AlGa₂NSb₂ (No. 119) by GGA-PBEsol (remark: without LO-TO splitting) → highest phonon wavenumber at q = 0 (without LO–TO splitting) 563 cm-1
PtSnTiS₆ (No. 146) by rVV10 → formation energy -0.74 eV/atom